Computed values

BaTl4 intermetallic (C2/m), r2SCAN structure, axes b < c < a; HSE06; average Fermi velocity: 6.66 ×10⁵ m/s
titanium germanide (Ti5Ge3) (P6_3/mcm), r2SCAN structure; PBEsol; average Fermi velocity: 2.52 ×10⁵ m/s
MgPt5As (P4/mmm), r2SCAN structure; r2SCAN; average Fermi velocity: 6.28 ×10⁵ m/s
niobium telluride (Nb5Te4) (I4/m), r2SCAN structure; r2SCAN + SOC; average Fermi velocity: 3.64 ×10⁵ m/s
Ba3Hg10In intermetallic (Immm), r2SCAN structure, axes a < b < c; r2SCAN; average Fermi velocity: 5.21 ×10⁵ m/s
sodium calcium tantalum oxide (Na2Ca2Ta3O10) (I4/mmm), r2SCAN structure; r2SCAN + SOC; average Fermi velocity: 6.26 ×10⁵ m/s
lanthanum indium germanide (La3In4Ge) (I4/mcm), r2SCAN structure; PBEsol; average Fermi velocity: 2.90 ×10⁵ m/s
yttrium nickel germanide (YNiGe2) (Cmcm), r2SCAN structure, axes a < c < b; r2SCAN + SOC; average Fermi velocity: 6.33 ×10⁵ m/s
ScAu (Pm-3m), r2SCAN structure; r2SCAN (remark: the lattice has imaginary phonons at 295 K in one or more functionals); average Fermi velocity: 6.88 ×10⁵ m/s
Y4Co3Ga16 (P4/mmm), r2SCAN structure; r2SCAN; average Fermi velocity: 5.99 ×10⁵ m/s
Lu3Ir intermetallic (Pnma), r2SCAN structure, axes c < a < b; r2SCAN + SOC; average Fermi velocity: 2.29 ×10⁵ m/s
tantalum rhodium germanide (TaRhGe) (Pnma), r2SCAN structure, axes b < a < c; r2SCAN; average Fermi velocity: 2.99 ×10⁵ m/s
Y3Os8B6 (Fmmm), r2SCAN structure, axes a < b < c; r2SCAN + SOC; average Fermi velocity: 2.37 ×10⁵ m/s
Sc3RhC4 (Immm), r2SCAN structure, axes a < b < c; LAK (remark: the lattice has imaginary phonons at 295 K in one or more functionals); average Fermi velocity: 4.66 ×10⁵ m/s
NaBa2O (Cmme), r2SCAN structure, axes a < c < b; r2SCAN + SOC (remark: without dispersion, so weakly bound layers or chains may lie too far apart); average Fermi velocity: 4.62 ×10⁵ m/s
CaCu5-type SrCu5 (P6/mmm), r2SCAN structure; LAK; average Fermi velocity: 7.33 ×10⁵ m/s
Sr (strontium) (Im-3m), r2SCAN structure; PBEsol; average Fermi velocity: 3.87 ×10⁵ m/s
Li3Zn2Sn4 intermetallic (P6_3/mmc), r2SCAN structure; r2SCAN + SOC; average Fermi velocity: 6.35 ×10⁵ m/s
barium cadmium antimonide (Ba3Cd2Sb4) (C2/m), r2SCAN structure, axes b < c < a; LAK (remark: without dispersion, so weakly bound layers or chains may lie too far apart; its Fermi surface is small, so slight doping could change this greatly); average Fermi velocity: 3.51 ×10⁵ m/s
YNiIn2 (Cmcm), r2SCAN structure, axes a < c < b; HSE06; average Fermi velocity: 6.32 ×10⁵ m/s
π-Mg3FeAl9Si5, r2SCAN structure; r2SCAN; average Fermi velocity: 5.58 ×10⁵ m/s
hexagonal ZrRuAs, r2SCAN structure; r2SCAN + SOC; average Fermi velocity: 2.66 ×10⁵ m/s
PdGa intermetallic (P2_13), r2SCAN structure; PBEsol; average Fermi velocity: 6.79 ×10⁵ m/s
ZrCuSi2 (P4/nmm), r2SCAN structure; r2SCAN; average Fermi velocity: 5.85 ×10⁵ m/s
LuIrSi (Pnma), r2SCAN structure, axes b < a < c; PBEsol; average Fermi velocity: 3.83 ×10⁵ m/s
tetragonal pentamolybdenum trisilicide (I4/mcm), r2SCAN structure; PBEsol; average Fermi velocity: 3.54 ×10⁵ m/s
sodium aluminum germanide (NaAlGe) (P4/nmm), r2SCAN structure; PBEsol; average Fermi velocity: 4.80 ×10⁵ m/s
D022 Al3Nb (I4/mmm), r2SCAN structure; r2SCAN; average Fermi velocity: 4.23 ×10⁵ m/s
α-La3Al11, r2SCAN structure, axes a < b < c; LAK; average Fermi velocity: 6.70 ×10⁵ m/s
BaIn2 intermetallic (Imma), r2SCAN structure, axes a < b < c; r2SCAN + SOC; average Fermi velocity: 5.75 ×10⁵ m/s
In (I4/mmm), r2SCAN structure; LAK; average Fermi velocity: 17.5 ×10⁵ m/s
C40 HfSn2, r2SCAN structure; PBEsol; average Fermi velocity: 6.77 ×10⁵ m/s